Calculated properties

Within DFT (r2SCAN), BaAsTeO6 [P312] is found to have an average QTAIM atomic volume of Ba of 26.2 Å3, an average QTAIM atomic volume of As of 6.2 Å3, an average QTAIM atomic volume of Te of 12.0 Å3 and an average QTAIM atomic volume of O of 15.5 Å3. Co3In2S2 [R-3m] was studied in DFT (r2SCAN), where its average QTAIM atomic volume of Co equals 12.0 Å3, its average QTAIM atomic volume of In equals 18.2 Å3 and its average QTAIM atomic volume of S equals 19.3 Å3. Within DFT (r2SCAN), KBaY(BO3)2 [R3m] is found to have an average QTAIM atomic volume of K of 17.6 Å3, an average QTAIM atomic volume of Ba of 23.6 Å3, an average QTAIM atomic volume of Y of 12.3 Å3, an average QTAIM atomic volume of B of 1.6 Å3 and an average QTAIM atomic volume of O of 15.7 Å3. C12H8AgN2O4 [P21/c] was studied in r2SCAN+rVV10, where its average QTAIM atomic volume of Ag equals 16.8 Å3, its average QTAIM atomic volume of C equals 9.3 Å3, its average QTAIM atomic volume of O equals 16.6 Å3, its average QTAIM atomic volume of N equals 13.0 Å3 and its average QTAIM atomic volume of H equals 5.6 Å3. barium tantalum vanadium oxide (Ba2TaVO6) [I4/mmm] was studied in r2SCAN+U, where its average QTAIM atomic volume of Ba equals 20.8 Å3, its average QTAIM atomic volume of Ta equals 8.9 Å3, its average QTAIM atomic volume of V equals 8.0 Å3 and its average QTAIM atomic volume of O equals 12.4 Å3. Within DFT (r2SCAN), the Y-Ag-Al compound YAg5Al2 [Immm] is found to have an average QTAIM atomic volume of Y of 17.2 Å3, an average QTAIM atomic volume of Ag of 21.9 Å3 and an average QTAIM atomic volume of Al of 12.5 Å3. Within DFT (r2SCAN), the V-Fe-Co-Zn compound VFeCoZn [F-43m] is found to have an average QTAIM atomic volume of V of 10.1 Å3, an average QTAIM atomic volume of Fe of 12.6 Å3, an average QTAIM atomic volume of Co of 13.0 Å3 and an average QTAIM atomic volume of Zn of 11.8 Å3. Within DFT (r2SCAN), the Au-Sn compound Au3Sn2 [P-3m1] is found to have an average QTAIM atomic volume of Au of 23.2 Å3 and an average QTAIM atomic volume of Sn of 21.3 Å3. the Ta-Ru-Pd compound Ta2RuPd [P4/mmm] was studied in DFT (r2SCAN), where its average QTAIM atomic volume of Ta equals 14.3 Å3, its average QTAIM atomic volume of Ru equals 17.1 Å3 and its average QTAIM atomic volume of Pd equals 18.4 Å3. Within r2SCAN+rVV10, FrCdSbTe3 [P21/m] is found to have an average QTAIM atomic volume of Fr of 44.5 Å3, an average QTAIM atomic volume of Cd of 22.5 Å3, an average QTAIM atomic volume of Sb of 25.5 Å3 and an average QTAIM atomic volume of Te of 45.4 Å3. the La-Ag-Zn compound LaAgZn2 [Cmcm] was studied in DFT (r2SCAN), where its average QTAIM atomic volume of La equals 22.9 Å3, its average QTAIM atomic volume of Ag equals 23.0 Å3 and its average QTAIM atomic volume of Zn equals 18.7 Å3. the Y-Zn-Ga compound Y6ZnGa2 [Immm] was studied in DFT (r2SCAN), where its average QTAIM atomic volume of Y equals 22.8 Å3, its average QTAIM atomic volume of Zn equals 41.1 Å3 and its average QTAIM atomic volume of Ga equals 32.3 Å3. La2Pd2GeBi [P-6m2] was studied in DFT (r2SCAN), where its average QTAIM atomic volume of La equals 23.1 Å3, its average QTAIM atomic volume of Pd equals 24.3 Å3, its average QTAIM atomic volume of Ge equals 25.5 Å3 and its average QTAIM atomic volume of Bi equals 31.0 Å3. Within DFT (r2SCAN), Ag2MnSiS4 [I-42m] is found to have an average QTAIM atomic volume of Ag of 21.8 Å3, an average QTAIM atomic volume of Mn of 14.5 Å3, an average QTAIM atomic volume of Si of 6.0 Å3 and an average QTAIM atomic volume of S of 26.8 Å3. the Sr-Pt-Ga-Al compound Sr2Pt3Ga4Al [P-4m2] was studied in DFT (r2SCAN), where its average QTAIM atomic volume of Sr equals 17.9 Å3, its average QTAIM atomic volume of Pt equals 27.1 Å3, its average QTAIM atomic volume of Ga equals 17.4 Å3 and its average QTAIM atomic volume of Al equals 12.5 Å3. the Au-Zn-Ga compound Au6ZnGa2 [C2/m] was studied in DFT (r2SCAN), where its average QTAIM atomic volume of Au equals 21.6 Å3, its average QTAIM atomic volume of Zn equals 13.1 Å3 and its average QTAIM atomic volume of Ga equals 13.5 Å3. platinum bismuth phosphide (Pt6Bi2P) [C2/m] was studied in DFT (r2SCAN), where its average QTAIM atomic volume of Pt equals 18.5 Å3, its average QTAIM atomic volume of Bi equals 19.6 Å3 and its average QTAIM atomic volume of P equals 11.5 Å3. Within r2SCAN+rVV10, C8H5NiS5 [P21] is found to have an average QTAIM atomic volume of Ni of 12.1 Å3, an average QTAIM atomic volume of C of 10.6 Å3, an average QTAIM atomic volume of H of 6.2 Å3 and an average QTAIM atomic volume of S of 26.2 Å3. CeGeI6 [C2/m] was studied in r2SCAN+rVV10, where its average QTAIM atomic volume of Ce equals 20.5 Å3, its average QTAIM atomic volume of Ge equals 18.9 Å3 and its average QTAIM atomic volume of I equals 47.5 Å3. calcium zirconium arsenide (CaZrAs) [I4/mmm] was studied in DFT (r2SCAN), where its average QTAIM atomic volume of Ca equals 14.8 Å3, its average QTAIM atomic volume of Zr equals 19.8 Å3 and its average QTAIM atomic volume of As equals 35.2 Å3. Within DFT (r2SCAN), the Ce-Mg-Cu compound CeMgCu2 [P63/mmc] is found to have an average QTAIM atomic volume of Ce of 22.6 Å3, an average QTAIM atomic volume of Mg of 8.4 Å3 and an average QTAIM atomic volume of Cu of 24.0 Å3. Within DFT (r2SCAN), nickel gallium germanide (NiGaGe) [F-43m] is found to have an average QTAIM atomic volume of Ni of 13.4 Å3, an average QTAIM atomic volume of Ga of 13.9 Å3 and an average QTAIM atomic volume of Ge of 17.2 Å3. copper manganese sulfide (Cu3Mn3S8) [R-3m] was studied in DFT (r2SCAN), where its average QTAIM atomic volume of Cu equals 12.3 Å3, its average QTAIM atomic volume of Mn equals 9.3 Å3 and its average QTAIM atomic volume of S equals 21.4 Å3. Within DFT (r2SCAN), barium nitride (BaN2) [C2/c] is found to have an average QTAIM atomic volume of Ba of 25.5 Å3 and an average QTAIM atomic volume of N of 15.1 Å3. Bi2BrF5 [Immm] was studied in DFT (r2SCAN), where its average QTAIM atomic volume of Bi equals 16.4 Å3, its average QTAIM atomic volume of Br equals 32.4 Å3 and its average QTAIM atomic volume of F equals 13.4 Å3. Ta4CS5 [C2/m] was studied in DFT (r2SCAN), where its average QTAIM atomic volume of Ta equals 12.2 Å3, its average QTAIM atomic volume of C equals 11.5 Å3 and its average QTAIM atomic volume of S equals 22.4 Å3. Within DFT (r2SCAN), the Mg-Ag-Zn compound MgAg2Zn [P4/mmm] is found to have an average QTAIM atomic volume of Mg of 5.9 Å3, an average QTAIM atomic volume of Ag of 22.5 Å3 and an average QTAIM atomic volume of Zn of 15.8 Å3. Within DFT (r2SCAN), CaRu2Si2 [Fddd] is found to have an average QTAIM atomic volume of Ca of 14.1 Å3, an average QTAIM atomic volume of Ru of 23.6 Å3 and an average QTAIM atomic volume of Si of 15.2 Å3. Within r2SCAN+rVV10, K2Sc2SnS6 [C2/m] is found to have an average QTAIM atomic volume of K of 21.4 Å3, an average QTAIM atomic volume of Sc of 10.1 Å3, an average QTAIM atomic volume of Sn of 14.4 Å3 and an average QTAIM atomic volume of S of 31.2 Å3. Within DFT (r2SCAN), yttrium ruthenium iridium phosphide (Y2RuIr3P4) [P-4m2] is found to have an average QTAIM atomic volume of Y of 14.2 Å3, an average QTAIM atomic volume of Ru of 16.9 Å3, an average QTAIM atomic volume of Ir of 19.1 Å3 and an average QTAIM atomic volume of P of 14.3 Å3. C21H17ClFN3O2 [P1] was studied in r2SCAN+rVV10, where its average QTAIM atomic volume of C equals 9.7 Å3, its average QTAIM atomic volume of H equals 6.3 Å3, its average QTAIM atomic volume of O equals 18.8 Å3, its average QTAIM atomic volume of N equals 12.1 Å3, its average QTAIM atomic volume of Cl equals 31.3 Å3 and its average QTAIM atomic volume of F equals 16.0 Å3. the Ba-Rh-In compound BaRhIn3 [Cmmm] was studied in DFT (r2SCAN), where its average QTAIM atomic volume of Ba equals 28.5 Å3, its average QTAIM atomic volume of Rh equals 22.7 Å3 and its average QTAIM atomic volume of In equals 26.3 Å3.